compound	space group	theory	result
silver bismuth selenide (AgBi₂Se₄)	C2/m	r²SCAN+rVV10	reflectance (λ = 450 nm) 45 %; reflectance (λ = 550 nm) 39 %; reflectance (λ = 633 nm) 35 %; reflectance (λ = 650 nm) 34 %
Mg2Ir5SiB2	P4/mbm	r2SCAN meta-GGA	partial DOS of Ir 5d states at EF per eV and Ir atom 0.13; partial DOS of Si 3p states at EF per eV and Si atom 0.060; partial DOS of B 2p states at EF per eV and B atom 0.060
Cs2LiNiCl6	P-3m1	r²SCAN+U+rVV10	magnetic polarization J 0.046 T; spin polarization at the Fermi level 100 %
zinc iron rhodium oxide (Zn₂FeRh₃O₈)	R3̄m	r²SCAN+U	principal EFG component Vzz at the Zn site 1.09 ×10²¹ V/m²; Zn-site field-gradient asymmetry parameter 0.02; size of the Zn NMR quadrupolar coupling CQ 3.23 MHz; max. NQR freq. (Zn) 0.969 MHz; principal EFG component Vzz at the Fe site 1.25 ×10²¹ V/m²; Fe-site field-gradient asymmetry parameter 0.02